compound	symmetry	functional	remark	mixing enthalpy with respect to P6/mmm ZrFe3B2 and P6/mmm ZrOs3B2 [meV per atom]
ZrFeOs2B2	Cmmm	DFT-HSE06	doubtful: it includes the strain energy of another functional's geometry	-134.9